With HSE, we obtain for the (100) face of Sc4SbTe3 [I4/mmm, No. 139] (5.8 Å thick) (remark: doubtful) a density of states within about 0.2 eV of the Fermi level of 0.532 states/eV per atom.
With r2SCAN+SOC, we obtain for Hf2TiC2 [C2/m] a density of states within about 0.2 eV of the Fermi level of 0.344 states/eV per atom.